When (CH6N3)(H2AsO4) (space group P21/c) is calculated with HSE06+D3, the magnetic moment per atom is 0.0 μB/atom.
We ran r2SCAN on a (0001)-oriented Re2ScC2 surface (space group P-3m1) and found that its specific surface energy is 3.2 J/m^2.
When Sn2Ba (space group P-3m1) (start: HSE06) is calculated with G₀W₀@HSE06 with spin-orbit coupling, the classification margin from one-shot GW is 0.90 eV, the E_inv (G0W0, negative for inverted bands) is -1.55 eV and the persistent inversion energy in the single-shot GW approximation is -0.90 eV.
We ran r²SCAN+rVV10 on Ag2S (silver sulfide) (space group Cmcm) (ISPIN = 1) and found that its bulk modulus is 46 GPa.
When WTi2O6 (space group Cmmm) is calculated with r²SCAN+U, the E_f is -2.8 eV atom⁻¹.
We ran r2SCAN on ZnAgCoMoVSi (space group P1) and found that its largest atomic magnetic moment is 1.89 μB.
We ran r2SCAN on Be2Mg3SiON4 (space group P3m1) and found that its V/N is 8 Å^3/atom.
We ran r2SCAN on Ru8VTi3Ge4 (space group Pm-3m) (remark: the magnetic order is undecided) and found that its largest atomic magnetic moment is 1.03 μB, its volume magnetization μ0M is 0.00 T, its abs(P(EF)) is 0.00 % and its energy advantage of parallel spin alignment over the best alternative arrangement is -1 meV per magnetic atom.